compound; symmetry; case; method; remark; result
HfSi₂C₃; Imm2; -; r²SCAN; -; CBM effective mass 0.32 m_e
Ta₂Nb₃W; R3̄m; -; PET-OMat-S (machine-learned potential); -; "C44 64.47 GPa; ν_VRH 0.372; polycrystalline P-wave velocity 4.733 km s⁻¹; transverse acoustic velocity vT in polycrystalline form 2.139 km s⁻¹; Debye temperature from elastic constants 271.0 K"
BaSrI₂Br₂; Pmn2₁; -; PBEsol; -; "harmonic average of the effective mass of holes over crystal directions 0.786 m_e; arithmetic mean of the Voigt and Reuss shear moduli 13.52 GPa; VRH-averaged elastic modulus E 35.33 GPa; highest zone-center phonon frequency of the computed cell 130.6 1/cm; mixing energy relative to BaIBr and SrIBr in the Pnma structure 4.906 meV per atom; ν_VRH 0.306"
GaInAsSb; Pmm2; -; r²SCAN; without LO-TO splitting; top zone-centre optical mode 224 1/cm
MgLiTe₂; Amm2; -; PET-MAD-S 1.6 (machine-learned potential); -; formation energy from the elements -0.79 eV atom⁻¹
NbTiPtSe6; P3m1; -; r2SCAN+D3(BJ); -; softest optical mode frequency at q = 0 (negative if unstable) 21.98 1/cm
ZrGe; Cmcm; +1.5% equibiaxial strain in (001); HSE12; -; cell volume per atom 18.8 Å³/atom
NaBiHf₂O₆; R3; -; PBEsol; -; "C13 71.05 GPa; C33 176.3 GPa; C44 71.25 GPa; ν_VRH 0.262; polycrystalline P-wave velocity 5.019 km s⁻¹; transverse acoustic velocity vT in polycrystalline form 2.852 km s⁻¹"